First-principles data

Task: estimate the HSE06+D3(BJ) result for TiZrSe4 [P2/m] (+3% biaxial strain parallel to (100), zero out-of-plane strain).
Answer: lowest zone-center optical phonon frequency (negative if imaginary) 54.31 cm⁻¹

Task: estimate the DFT (r2SCAN) result for Li2CdI4 [P-42m] (+2.4% biaxial strain in the (001) plane).
Answer: lowest zone-center optical phonon frequency (negative if imaginary) 40.07 cm⁻¹, mean clamped-ion dielectric constant 3.410, polarization-averaged long-wavelength refractive index 1.847 and optical anisotropy Δn (n_e − n_o) -0.003

Q: What does DFT (r2SCAN) give for Au2RbCs [P4/mmm]?
A: The lowest zone-center optical phonon frequency (negative if imaginary) is 37.80 cm⁻¹.

Task: estimate the SevenNet-0 (machine-learned potential) result for NiIr5 [P4/mmm] ((110) plane strained biaxially by +2%).
Answer: lowest zone-center optical phonon frequency (negative if imaginary) 11.00 cm⁻¹

Task: estimate the rVV10 result for SnHgSe [Cmme] ((001) plane strained biaxially by +2%).
Answer: lowest zone-center optical phonon frequency (negative if imaginary) -60.69 cm⁻¹

Q: What does DFT-PBEsol give for RbAsCl3F [P1]?
A: The lowest zone-center optical phonon frequency (negative if imaginary) is 44.37 cm⁻¹, the mean clamped-ion dielectric constant is 2.751 and the polarization-averaged long-wavelength refractive index is 1.659.

Task: estimate the DFT (r2SCAN) result for CsP3 [I4/mcm].
Answer: lowest zone-center optical phonon frequency (negative if imaginary) 18.07 cm⁻¹, mean clamped-ion dielectric constant 4.129 and polarization-averaged long-wavelength refractive index 2.032

Q: What does hybrid DFT (HSE06) give for antiperovskite AlLu3C?
A: The lowest zone-center optical phonon frequency (negative if imaginary) is 87.46 cm⁻¹.

Task: estimate the DFT-PBEsol result for SrTiO3 (strontium titanate) [P21/m].
Answer: lowest zone-center optical phonon frequency (negative if imaginary) 60.90 cm⁻¹, mean clamped-ion dielectric constant 3.594 and polarization-averaged long-wavelength refractive index 1.896
As measured, SrTiO3 (Pm-3m) has an electronic permittivity of 6.1 (refractive index squared) and a refractive index of 2.49 (average index).

Q: What does DFT-PBEsol give for TaScBa2O6 [P4/mmm]?
A: The lowest zone-center optical phonon frequency (negative if imaginary) is 71.81 cm⁻¹, the mean clamped-ion dielectric constant is 5.047, the polarization-averaged long-wavelength refractive index is 2.247 and the optical anisotropy Δn (n_e − n_o) is 0.020.

Task: estimate the DFT (r2SCAN) result for AuHgPd2Sc2 [Amm2].
Answer: lowest zone-center optical phonon frequency (negative if imaginary) 38.33 cm⁻¹

Task: estimate the DFT (r2SCAN) result for CsNaLiTaS4 [I-4] (at 3 GPa).
Answer: lowest zone-center optical phonon frequency (negative if imaginary) 50.60 cm⁻¹, mean clamped-ion dielectric constant 4.105, polarization-averaged long-wavelength refractive index 2.026 and optical anisotropy Δn (n_e − n_o) 0.039